Simulation summary

With DFT (r2SCAN), we obtain for Cs2Ag2La2BrCl9 [C2] a calculated density of 4.11 g/cc, a formation energy ΔEcp relative to the most competing phases of 42 meV atom⁻¹ and a cohesive energy (E_coh) of 3.83 eV atom⁻¹.
With r²SCAN+D4, we obtain for orthorhombic CNSeI [Cmc21] a calculated density of 3.65 g/cc and a formation energy ΔEcp relative to the most competing phases of 474 meV atom⁻¹.